Computed values

| compound | space group | system | functional | result | experiment |
|---|---|---|---|---|---|
| WMoS3Se | Pm | - | PET-MAD-S 1.6+D3(BJ) (machine-learned potential) | volume 18 Å³ per atom | - |
| Cd2Sb2Te5 | P-3m1 | Te_i (q = 0) defect, 36-atom supercell, referenced to the pure elements | PET-OMat-S+D3(BJ) (machine-learned potential) | formation energy 1.9 eV | - |
| ScSbSe2Te | R3m | freestanding sheet, 3L | PBE+D3(BJ) | mean distance to the nearest neighbour 2.763 Å; height between the outermost atoms 25.96 Å; mean spacing of the layers 9.589 Å | - |
| La4SeSO12 | C2 | - | MACE-MPA-0+D3(BJ) (machine-learned potential) | formation energy -2.8 eV per atom | - |
| GeSiO4 | P-421m | V_O (q = 0) defect (next to 2 Ge and 1 Si), 24-atom supercell | PBEsol | mean outward shift of the defect site's first shell of neighbours -0.174 Å; largest shift of a host atom 0.612 Å | - |
| defect chalcopyrite CdGa2Se4 | I-4 | Bi substituting for Cd, 1 in 5 | vdW-DF2 | calculated widest gap near the Fermi level 1.323 eV; calculated gap between filled and empty levels 0.000 eV | undoped CdGa2Se4 (defect chalcopyrite, I-4): band gap 2.32 eV (direct, unpolarized optical absorption) |
| In2Si2O7 | C2/m | (110) surface, 5.2 Å film | PBE | electron affinity 5.3 eV | - |
| Pt2GeSi | Pmn21 | (100) slab, d_slab = 3.6 Å | RPBE | work function 4.8 eV | - |
| CuO | P42/mmc | (101) slab, d_slab = 7.6 Å | PBE | work function 5.5 eV | CuO (tenorite, C2/c): work function 5.3 eV |
| GaAl3PAs3 | Cm | (010) slab, d_slab = 4.0 Å | HSE06@PBE | calculated band gap 2.6 eV | - |
| CaHF | F-43m | (110) slab, d_slab = 9.5 Å | PBE+D3(BJ) | electron affinity 0.7 eV | - |
| Bi2TeSSe | Pm | - | RPBE+D3 | volume 30 Å³ per atom | - |